V2O5 in C2/m
functional: r2SCAN+U+rVV10
formation energy from the elements: -2.26 eV atom⁻¹
measured: V2O5 (Pmmn): formation enthalpy = -373 kcal/mol (298 K)

Cu3ZnGa3 in R3m
functional: DFT-r2SCAN
v_F (rms): 11.26 10⁵ m/s
plasma frequency ω_p along a: 7.86 eV
plasma frequency along the b axis: 7.86 eV
plasma frequency for light polarized along c: 7.66 eV

Ga1 Li1 O6 Ti2 in R3, No. 146
functional: DFT-r2SCAN
ε_s: 29.0

O5 S2 Sn2 Sr3(001) surface in I4/mmm, No. 139
functional: r2SCAN+rVV10
ionization potential (IP): 6.02 eV

F4 Rb1 Sb1 in Ama2, No. 40
functional: DFT-r2SCAN
average volume per atom: 18.6 Å3/atom

In4 Pb1 Te3 in I4/mcm, No. 140
functional: r2SCAN+rVV10
net magnetization: 0.00 Bohr magnetons per atom

Mo1 O6 W1 in C2, No. 5
functional: r2SCAN+U
density: 5.72 g/cm3

Cu3 Se1 Ta1 Te3 in R3m, No. 160, temperature: 300
functional: Boltzmann equation in PET-MAD, on a structure that the potential relaxed and DFT didn't
relative coherence contribution to the lattice thermal conductivity at 300 K (BTE, machine-learned potential): 1.04 %
fraction of the scattering of heat-carrying phonons arising from four-phonon (4ph) processes at 300 K in a Boltzmann transport calculation with a machine learning interatomic potential (MLIP): 11.0 %
MFP below which phonons contribute 50% of κ_lat at 300 K (ML potential, BTE): 128.1 nm
κ_ph(300 K) along a from Boltzmann transport with a machine-learned force field: 5.06 W/m-K
lattice thermal conductivity along the b axis at 300 K from the Boltzmann transport equation with a machine-learning potential: 5.06 W/m-K
lattice thermal conductivity κ_L in the c direction at 300 K from the phonon BTE with a machine learning interatomic potential: 5.63 W/m-K

Na2InAlSn4 in P21, (110) surface
functional: DFT-r2SCAN
specific surface energy: 0.51 J/m2

S2 Ta1 Tl3 in P6̄m2, No. 187
functional: r2SCAN+rVV10
width of the photon-energy range with indefinite permittivity: 0.17 eV
metric chroma (C*): 9
lightness index L*: 78
a* value: 0.00
b* component in CIE L*a*b* color space: 9
lowest of the three principal plasma energies: 2.56 eV

B3 C5 Li4 in Pmm2, No. 25
functional: DFT-r2SCAN
electrical resistivity due to phonon scattering at 300 K in the direction of highest conductivity, calculated with r²SCAN: 5.14 μΩ·cm
r2SCAN electrical resistivity anisotropy ratio (max/min): 14.15
Ziman resistivity ρ_e-ph at T = 77 K (r²SCAN): 0.20 μΩ·cm
r2SCAN phonon-limited TCR at 300 K: 0.697 % per K
r2SCAN Drude scattering time τ at 300 K: 39.8 fs
r2SCAN plasma frequency: 3.54 eV

molybdenum sulfide selenide in P6₃mc, No. 186, carriers: holes
functional: PBEsol, with HSE06's band energies
μ_h (best axis, full matrix elements): 510 cm² V⁻¹ s⁻¹
mobility of holes parallel to the basal plane: 510 cm² V⁻¹ s⁻¹
mobility of holes in the c direction for tetragonal, trigonal or hexagonal symmetry: 200 cm² V⁻¹ s⁻¹
p-type weighted mobility μ_p(m_d*/m_0)^(3/2): 240 cm² V⁻¹ s⁻¹
momentum scattering time of holes: 160 fs
absolute value of the Seebeck coefficient S at p = 10¹⁸ cm⁻³ (p-type, same model): 400 μV K⁻¹

As1 Ga7 N8(100) surface in Cm, No. 8
functional: r2SCAN+rVV10
specific surface energy: 0.21 J/m2

Ti2Be2C3 in R-3m
functional: DFT-r2SCAN
average volume per atom: 8.7 Å3/atom

CsTaF6 in R-3, temperature: 300
functional: Boltzmann equation in PET-MAD, on a structure that the potential relaxed and DFT didn't
mean ratio of phonon linewidth to phonon frequency at 300 K from the Boltzmann equation with MLIP force constants: 22.91 %

C3 Lu4(110) surface in I4̄3d, No. 220
functional: DFT-r2SCAN
specific surface energy: 1.97 J/m2

Cu2 Hg1 Se4 Ti1(001) surface in P4̄2m, No. 111
functional: DFT-r2SCAN
specific surface energy: 0.49 J/m2

Cd1 Se1 Te1 Zn1 in R3m, No. 160
functional: DFT-HSE06
theoretical minimum vertical gap between the valence and conduction bands: 1.60 eV
theoretical band gap with SOC: 1.33 eV

Be5 Pt1 Te6 in P4₂/mmc, No. 131
functional: Boltzmann equation in r2SCAN
wave-like tunneling fraction of the lattice thermal conductivity at 300 K from the Boltzmann transport equation with r2SCAN: 1.35 %
mean relative spectral width of the phonon modes at 300 K from Boltzmann transport theory at the r²SCAN level: 0.27 %
r2SCAN direction-averaged lattice thermal conductivity κ_L at 300 K: 25.5 W/m-K

Al4 Ga1 Sb5(110) surface in Imm2, No. 44
functional: r2SCAN+rVV10
specific surface energy: 0.87 J/m2

BiTeSe3 in P21/m
functional: r2SCAN+rVV10
average volume per atom: 31.1 Å3/atom

C4 Hf3 Sc1 in Pm3̄m, No. 221
functional: G0W0 from r2SCAN
G0W0 electron lifetime at 2 eV: 17.3 fs
mean free path for inelastic scattering of 2 eV electrons at the G0W0 level: 17.0 nm
mean free path for inelastic scattering of 5 eV electrons at the G0W0 level: 3.3 nm
hot-hole lifetime at 2 eV (G0W0): 5.3 fs
inelastic scattering length of holes at 2 eV in the G0W0 approximation: 1.5 nm

Cu3 Fe1 O12 Ta3 in R3̄, No. 148
functional: r2SCAN+U
density: 7.71 g/cm3
decomposition energy ΔE_d (compound minus competing phases): 19 meV per atom

Fe3N in C2221, double counting: fixed, bands: r2scan, kelvin: 600
functional: r2SCAN+DMFT at 600 K with a fixed double counting
change in resistivity ρ on lowering the assumed scattering rate from Γ to Γ/10: 5 %
paramagnetic DMFT electronic thermal conductivity at 600 K: 12.8 W/m-K

In1 Te4 Y1 in I4/mcm, No. 140
functional: r2SCAN+rVV10
incompressibility: 36 GPa

Cd1 Mg4 Se5 in P3m1, No. 156
functional: r2SCAN+rVV10
theoretical E_gap: 2.16 eV

Ge3 S3 Sb4 Se9 in R3c, No. 161
functional: DFT-r2SCAN
elastic shear modulus: 18 GPa
tensile modulus: 43 GPa

thorium disulfide in P3̄m1, No. 164
functional: MPB, on r2SCAN with the gap of HSE06
lower wavelength bound of a waveguide's anomalous-dispersion regime: 671 nm

Co1 Fe1 Ni2 in P4/mmm, No. 123
functional: DFT-r2SCAN
density: 8.89 g/cm3
decomposition energy ΔE_d (compound minus competing phases): 23 meV per atom
cohesion energy: 4.76 eV atom⁻¹
total DOS at the Fermi energy: 0.58 per eV per atom

Ba5 Nb2 O9 in I4/mmm, No. 139
functional: DFT-r2SCAN
average volume per atom: 16.8 Å3/atom

F6 Fe1 Ga1 in R3̄, No. 148
functional: r2SCAN+U
average volume per atom: 12.1 Å3/atom

Be1 Ca1 O2 in I4̄2d, No. 122
functional: a fit to the RPA's screening (on r2SCAN's bands)
inverse range of the dielectric screening: 1.48 Å⁻¹